DFT results

| crystal | symmetry | system | method | electron work function [eV] |
|---|---|---|---|---|
| Fe3Ni2 | R-3m | (0001) surface, slab thickness = 4.1 Å | GGA-PBEsol | 4.77 |
| TaNbP2 | Imm2 | (010) surface, 8.4 Å film | GGA-PBE | 4.72 |